When trigonal MgLaCuP2 (P3m1) (-2.4% (11-20) biaxial strain) is calculated with r2SCAN, the lattice constant a is 4.090 Å, the lattice constant c is 6.757 Å, the density is 4.801 g/cm³, the mean distance to the nearest neighbour is 2.534 Å, the shortest distance from Cu to its first shell of neighbours is 2.430 Å and the longest distance from Cu to its first shell of neighbours is 2.527 Å.
We ran r2SCAN on cubic ZrCuAuZn (F-43m) and found that its density of states within about 0.2 eV of the Fermi level is 0.349 states/eV per atom, its mean Fermi velocity is 5.556 10⁵ m/s, its Drude plasma energy (mean over directions) is 4.248 eV and its resistivity times mean free path, ρλ (mean over directions) is 16.34 10⁻¹⁶ Ω m².